Computed values

| compound | symmetry | functional | remark | enthalpy of formation [eV/atom] |
|---|---|---|---|---|
| orthorhombic intermetallic RuNiAg₂Al₆ | #38 | PET-OMat-S (machine-learned potential) | - | -0.23 |
| Ni2AgPb | P4/mmm | r2SCAN | - | 0.26 |
| Nb2GaSn3 | Fdd2 | r2SCAN+rVV10 | doubtful: it includes the strain energy of another functional's geometry | -0.11 |
| monoclinic OsTeSe | #10 | PBEsol | - | -0.10 |
| rhombohedral NiCoGe₂Si₂ | #160 | PBEsol | - | -0.37 |
| rhombohedral bismuth thallium fluoride (BiTlF₆) | #148 | revTPSS | doubtful: it includes the strain energy of another functional's geometry | -2.06 |
| tetragonal Cr₄CN | #119 | PBEsol | - | -0.26 |
| monoclinic Be₂Ge₂P₃Sb | #5 | HSE06 | - | -0.21 |